compound; space group; system; functional; remark; result
initially bare anatase TiO2(001), after replacing 7.0 O per nm² by 2 Br each; -; 1.28 nm² cell; RPBE//r²SCAN+rVV10; "a rebuilt layer, which a real surface needn't reach; the starting surface has a lower form"; shift of the vacuum level from the unmodified surface, relative to the potential deep in the slab 0.94 eV
ZrN; #225; Be diffusing by the vacancy mechanism, substituting for Zr, as a complex with a vacant Zr site; RPBE on r²SCAN geometries; "not checked against measurements; activation energies built on it missed their lab check"; "barrier to long-range 3D migration 2.97 eV; maximum saddle-point energy of the dopant-moving jumps, with the lowest dopant–vacancy pair as zero 0.75 eV"